Calculated properties

Crystal, Space group, Case, Functional, Result, measured
Cs2UO4, Cmmm, [100] axis strained uniaxially by +3%, HSE, "calculated lowest direct band-gap energy E_dir 4.018 eV; ΔE vs. the undeformed cell 1.309 meV/atom; σ (uniaxial, tension positive) 0.515 GPa", -
IrNi3Ge2Si2, Pm, +1.2% uniaxial strain along [001], PET-OMat-S (machine-learned potential), "ΔE vs. the undeformed cell 0.689 meV/atom; σ (uniaxial, tension positive) 1.376 GPa", -
SiO2, P1, -1% uniaxial strain along [100], HSE, calculated band gap 7.58 eV, "unstrained SiO2 (quartz, P3121): band gap 9.0 eV (approximate)"
Zr6MoWN12, Cm, +1% uniaxial strain along [010], GGA-PBEsol, conduction-band effective mass 0.89 m₀, -
C8H6N2O2Te4, P-1, +1% (010) biaxial strain, r2SCAN+D3(BJ), longest H–neighbour distance in the first coordination sphere 1.091 angstrom, -
GeTiO3, Pm-3m, -, QSGW, calculated lowest direct band-gap energy E_dir 3.406 eV; median optical excitation energy 6.037 eV, -
YFeIn5, P4/mmm, -, HSE, mean density of states in a window of roughly ±0.4 eV centred on E_F 0.319 states/eV per atom; largest atomic spin magnetic moment 2.982 Bohr magnetons, -
BaEr2CuO5, Immm, -, r²SCAN, net magnetization 0.68 μB/atom, -
CoRh, Pnma, on the lattice of CoNi, r²SCAN, net magnetization 1.12 μB/atom, -
ordered Hf0.5Ti0.5S1.5Se0.5, Cm, -, r2SCAN+D3(BJ), E_f -1.65 eV per atom, -
orthorhombic FeB4, -, -, HSE, mean density of states in a window of roughly ±0.2 eV centred on E_F 0.191 states/eV per atom, -
W2MoSi2, P4/mbm, -, GGA-PBEsol, "elastic stiffness constant C44 171.5 GPa; polycrystalline Poisson's ratio ν (Hill average) 0.333; speed of sound (longitudinal, polycrystalline) 5.637 km s⁻¹; shear sound speed (polycrystalline) 2.824 km s⁻¹; Debye characteristic temperature from elastic data 389.7 K", -